| Compound | Symmetry | Method | Elastic Debye temperature [K] |
|---|---|---|---|
| BaSr2Bi2 | P-3m1 | PBEsol | 141.3 |
| Ti2HfNi | P4/mmm | HSE06 | 350.4 |
| Y2AsTe | R3m | PBEsol | 306.8 |
| VRh2 | Cmcm | PBEsol | 446.4 |
| AuAg2Sn | I-4m2 | PBEsol | 169.1 |
| TaCoRh | C2/m | HSE06 | 389.8 |
| Tl3In2I5 | C2/m | PBEsol | 106.5 |
| Hg4SSe3 | Pm | Stillinger-Weber (force field) | 174.1 |